formula & space group & system & method & remark & specific surface energy [J m⁻²] \\
\hline
Ni$_{2}$Pt$_{2}$Fe(11-20) slab & R3m & film thickness 8.0 Å & PET-OMat-S (machine-learned potential) & - & 2.23 \\
Rb4SSe & R-3m & (11-20) surface, 5.5 Å film & PBEsol+D3(BJ) & doubtful: it includes the strain energy of another functional's geometry & 0.33 \\
super-Cmcm InSb(1 1 0) slab & - & film thickness 8.7 Å & MS1 & doubtful: it includes the strain energy of another functional's geometry & 0.53 \\
Co4Ni8Cu & C2/m & (100) surface, 11.6 Å film & PET-OMat-S (machine-learned potential) & - & 2.56 \\
PtCo$_{2}$Te$_{6}$(11-20) slab & P-31m & film thickness 13.4 Å & BEEF-vdW & doubtful: it includes the strain energy of another functional's geometry & 0.66 \\
ZnAgZr$_{4}$(1 0 1) slab & P4/mmm & film thickness 9.4 Å & DFT-PBEsol & - & 1.91 \\
BiNaK$_{2}$(10-10) slab & P6$_{3}$/mmc & film thickness 4.9 Å & PET-OMAD-S (machine-learned potential) & - & 0.28 \\
Sn$_{4}$CdSe$_{5}$(1 0 0) slab & I4/m & film thickness 14.0 Å & WC & doubtful: it includes the strain energy of another functional's geometry & 0.47 \\
Ba2CaTaO6 & C2/m & (010) surface, 11.9 Å film & WC & doubtful: it includes the strain energy of another functional's geometry & 1.03 \\
ZnCa$_{4}$Sr$_{3}$(1 1 0) slab & P4/mmm & film thickness 11.0 Å & DFT-HSE06 & doubtful: it includes the strain energy of another functional's geometry & 0.40 \\
CeRuSi3 & I4mm & (100) surface, 4.1 Å film & DFT-HSE06 & doubtful: it includes the strain energy of another functional's geometry & 1.64 \\
W$_{2}$NbTa(1 1 0) slab & Fm-3m & film thickness 6.8 Å & DFT-HSE06 & doubtful: it includes the strain energy of another functional's geometry & 3.23 \\